Al (space group No. 225), (111) cleavage with Ni replacing Al atoms at the fracture plane, 3.63 Ni per nm² or 1 per 4 primitive cells of the plane, neutral cell, cut between atomic planes 2.30 Å apart by r2SCAN+rVV10 on r2SCAN geometries (remark: the same calculation in r2SCAN missed its lab check) -> change in the relaxed work of separation per Ni atom (its segregation energy from the crystal to the new surface, negative if it embrittles) 0.18 eV, relative change in the relaxed work of separation (from the pure crystal's) 4.9 %